InGaZnO4 (amorphous, quench rate = 270 K/ps), Zn atom (neighbours O at 1.89, 2.06, 2.17 and 2.19 Å; nearest metal Zn at 2.96 Å; 4.45 Å from the defect) at an O vacancy (charge +1; the missing O was bonded to 3 In and 1 Ga; nearest metals In at 1.5 Å, In at 2.1 Å, In at 2.4 Å, Ga at 2.8 Å and In at 3.6 Å) by LAK on r2SCAN geometries (remark: a learned potential made the glass; this form is never the stable one in HSE06) -> integrated s spin density within the atom's PAW sphere 0.004 electrons, p-orbital spin population in the atom's PAW sphere 0.002 electrons, d component of the site-projected spin magnetisation (PAW sphere) 0.001 electrons